{"compound": "monoclinic BiRu₈Y₆Sb", "space_group": "P2/m", "method": "r2SCAN", "avg. distance from Sb to its 8 NNs [Å]": 2.843, "avg. distance from Bi to its 8 NNs [Å]": 2.896}
{"compound": "tetragonal PtZr₄Si", "space_group": "P4/mcc", "method": "PET-MAD-S 1.6 (machine-learned potential)", "C44 [GPa]": 61.92, "Poisson's ratio ν_H in the Hill approximation": 0.298, "longitudinal sound velocity v_l (polycrystalline) [km/s]": 4.823, "transverse acoustic velocity v_T in polycrystalline form [km/s]": 2.589, "elastic Debye temperature θ_D [K]": 316.8}
{"compound": "tetragonal Pd₁₄MgSb", "space_group": "P4/mmm", "system": "substitutional Cd impurity at the Pd site (site 1 of 5), site fraction 1/28", "method": "r2SCAN+SOC", "energy of substitution [eV]": -1.0}
{"compound": "K2Li3AgV2O8", "space_group": "P-4", "method": "PBEsol+U", "remark": "doubtful: it includes the strain energy of another functional's geometry", "energy relative to the composition-weighted average of KAg₂VO₄ and KLi₂VO₄ in their I4̄2m forms [meV/atom]": -4.714}
{"compound": "La6AsP2Te3", "space_group": "P-1", "system": "S substituting for P, 1 in 8", "method": "r2SCAN", "N(E) within ~0.4 eV of E_F [states/eV per atom]": 0.422}
{"compound": "cubic Sr(111) slab", "space_group": "Im3̄m", "system": "d_slab = 8.1 Å", "method": "PET-OMAD-S (machine-learned potential)", "surface energy per unit area [J/m²]": 0.4}
{"compound": "orthorhombic Pt₂CoFe", "space_group": "Pmmm", "method": "PBEsol", "N(E) within ~0.2 eV of E_F [states/eV per atom]": 1.025, "⟨v_F⟩ [10⁵ m/s]": 3.056, "spin polarisation in the vicinity of the Fermi level [%]": -60.10, "VRH shear modulus G [GPa]": 108.3, "polycrystalline Young's modulus (Hill) [GPa]": 282.2, "highest spin magnetic moment among all atomic sites [μB]": 2.918}
{"compound": "monoclinic Al₃Ga₂Ag(010) slab", "space_group": "C2/m", "system": "d_slab = 4.3 Å", "method": "LDA", "remark": "doubtful: it includes the strain energy of another functional's geometry", "surface energy per unit area [J/m²]": 1.1}
{"compound": "tetragonal Sn₂Ru", "space_group": "I4/mcm", "system": "substitutional Pt impurity at the Sn site, site fraction 1/16", "method": "r2SCAN+SOC", "remark": "doubtful: it includes the strain energy of another functional's geometry", "energy of substitution [eV]": 0.7}
{"compound": "K2SrPbGe2O7", "space_group": "P3", "method": "PBEsol", "calculated band gap [eV]": 3.4}
{"compound": "Ni6Cu2SnPb11", "space_group": "Pm", "method": "r2SCAN", "avg. distance from Cu to its 2 NNs [Å]": 2.519}
{"compound": "tetragonal Al₅Ti₄(110) slab", "space_group": "I4/mmm", "system": "d_slab = 6.1 Å", "method": "HISS", "calculated band gap [eV]": 0.0}
{"compound": "PtTe", "space_group": "P42/mmc", "system": "(101) surface, 6.8 Å film", "method": "HISS+SOC", "N(E) within ~0.2 eV of E_F [states/eV per atom]": 0.494}
{"compound": "rhombohedral ordered YTe₀.₅S₀.₅", "space_group": "R3m", "system": "substitutional Se impurity at the Te site, site fraction 1/13", "method": "PBEsol", "remark": "doubtful: the average over energy may be far from the value at the Fermi level itself, and can even change the other way", "N(E) within ~0.4 eV of E_F [states/eV per atom]": 0.281}
{"compound": "orthorhombic TiYNO₂", "space_group": "I2₁2₁2₁", "system": "substitutional S impurity at the N site, site fraction 1/8", "method": "r2SCAN", "energy of substitution [eV]": 1.8}
{"compound": "tetragonal ScY₄As₅", "space_group": "I4/m", "method": "r2SCAN+SOC", "N(E) within ~0.4 eV of E_F [states/eV per atom]": 0.091}
{"compound": "CaCo4As2", "space_group": "P42/mnm", "system": "(001) surface, 9.0 Å film", "method": "r2SCAN", "N(E) within ~0.2 eV of E_F [states/eV per atom]": 0.623, "spin polarisation in the vicinity of the Fermi level [%]": -36.93, "highest spin magnetic moment among all atomic sites [μB]": 1.845}
{"compound": "BiNbO4", "space_group": "P-1", "system": "Si substituting for Bi (6-fold site), 1 in 4", "method": "SevenNet-l3i5 (machine-learned potential)", "energy of substitution [eV]": -1.0}
{"compound": "tetragonal Mn₄YBaP₄", "space_group": "P4/mmm", "method": "r2SCAN", "unit-cell parameter a [Å]": 3.762, "cell parameter along the c axis [Å]": 11.77}
{"compound": "monoclinic InCdLiSe₃(010) slab", "space_group": "Cm", "system": "d_slab = 6.3 Å", "method": "HSE06", "calculated smallest valence-to-conduction band gap at the same k-point [eV]": 2.537}
{"compound": "monoclinic InYBa₂Se₅", "space_group": "P2₁", "system": "substitutional As impurity at the Se site (next to 1 Y), site fraction 1/20", "method": "PBEsol", "net μ_spin per cell [μB]": 0.999, "highest spin magnetic moment among all atomic sites [μB]": 0.363}
{"compound": "Li4Pb2SnGeS4Se4", "space_group": "P2", "method": "vdW-DF3-opt1", "remark": "doubtful: it includes the strain energy of another functional's geometry", "ΔE_f [eV/atom]": -0.8}
{"compound": "In4GaB3Sb8", "space_group": "P3m1", "method": "PET-OMAD-S (machine-learned potential)", "ΔE_f [eV/atom]": 0.3}
{"compound": "tetragonal BiSrBaF₂", "space_group": "I4mm", "method": "PBEsol", "ΔE_f [eV/atom]": -2.7}